{"compound": "NdTe2", "space_group": "P4/nmm", "method": "r2SCAN+rVV10", "intraband plasma frequency [eV]": 4.86, "Fermi velocity vF (rms) [×10⁵ m/s]": 12.6, "ρ0 × λ [×10⁻¹⁶ Ω m²]": 27.4, "ωp,min [eV]": 0.52, "largest intraband plasma frequency [eV]": 5.94, "product of bulk resistivity and mean free path (ρ0λ) along the optimal axis [×10⁻¹⁶ Ω m²]": 18.5}
{"compound": "K2PbZn2Se4", "space_group": "C2/m", "method": "r2SCAN+rVV10", "enthalpy of formation [eV per atom]": -0.99}
{"compound": "Al3LiN4Sr", "space_group": "P-1", "method": "r²SCAN", "C11 [GPa]": 255, "C12 [GPa]": 83.6, "C13 [GPa]": 75.1, "C22 [GPa]": 257, "C23 [GPa]": 72.3, "C33 [GPa]": 282}
{"compound": "Sr2Mg2Sb3", "space_group": "C2/m", "method": "HSE06", "computed E_gap [eV]": 0.78}